Calculated properties

* tetragonal Co2Pd in P4/mmm, at the lattice parameters of Co2Cu: WC magnetic moment 1.30 μB per atom
* LiCrGe3O8 in Pc: PBE+U magnetic moment 0.23 μB per atom
* monoclinic O4RuTa in P21/c: PBEsol magnetic moment 0.11 μB per atom
* Bi2RuFeO6 in R3, +1.6% uniaxial strain along [0001]: PBE magnetic moment 0.48 μB per atom
* orthorhombic IrRu3 in Cmmm, at a pressure of 4 GPa: r²SCAN magnetic moment 0.77 μB per atom
* cubic Co4NbW in F-43m: PBE magnetic moment 0.12 μB per atom
* Sc3Fe2O7 in Cm: r²SCAN magnetic moment 0.00 μB per atom
* NiPt in R-3m, +1.2% uniaxial strain along [0001]: LDA magnetic moment 0.45 μB per atom; vs lab value: unstrained NiPt (disordered, Fm-3m): saturation moment per atom = 0.25 μB (disordered, vibrating sample magnetometer)
* trigonal CrMnP2 in P-3m1: PBEsol magnetic moment 0.33 μB per atom
* TiSi2C2Sn in P3m1, at 2 GPa: vdW-DF magnetic moment 0.04 μB per atom
* tetragonal Co2FeNi in P4/mmm: PBEsol magnetic moment 1.65 μB per atom
* rhombohedral CuMn2NiSb2 in R3m: PBE magnetic moment 1.45 μB per atom
* FeI2 in P-3m1: LDA magnetic moment 1.33 μB per atom
* tetragonal FeMnNi6 in P4/mmm, -3% (001) biaxial strain: LDA magnetic moment 1.16 μB per atom
* orthorhombic Co2NiPd in Pmmm: r2SCAN+rVV10 magnetic moment 1.25 μB per atom
* hexagonal Ba3NiO9V2 in P63/mmc: PBE+U magnetic moment 0.13 μB per atom